Computed values

According to PBE0-D3(BJ), the gas-phase reaction V(CF3)4 → V(CF3)3 + CF3 has a V-C bond distance to the departing ligand in the reactant complex of 2.020 Å, a total Wiberg-Mayer bond order to the dissociating ligand of 0.66, a relaxed force constant of the bond that breaks of 239 N/m, a Σq_Bader over the atoms of the leaving ligand, reactant state of -0.44 e and an unrelaxed electronic dissociation energy of 248 kJ/mol.